First-principles data

Compound	Symmetry	Case	Method	Result
ZnBi2F8 (010) surface	C2/m	3.7 Å thin film	DFT-HSE06	average nearest-neighbor distance ⟨dNN⟩ 2.061 Å; film thickness (nucleus to nucleus) 2.675 Å; minimum interatomic distance 1.946 Å
Zr4Ag (110) surface	I4/m	5.0 Å thin film	DFT-r2SCAN	average nearest-neighbor distance ⟨dNN⟩ 2.816 Å; film thickness (nucleus to nucleus) 3.307 Å; minimum interatomic distance 2.800 Å
Ti4CuZn	-	(110)-oriented slab, approx. thickness 10 Å, Au instead of the outermost Cu	DFT-PBEsol	average nearest-neighbor distance ⟨dNN⟩ 2.689 Å; vertical height h between the lowest and highest atoms 8.194 Å; shortest interatomic distance between a substituted site and the remainder of the film 2.674 Å
ZrAu3 (100) surface	Pmmn	4.8 Å thin film	DFT-r2SCAN	average nearest-neighbor distance ⟨dNN⟩ 2.785 Å; film thickness (nucleus to nucleus) 3.091 Å; minimum interatomic distance 2.726 Å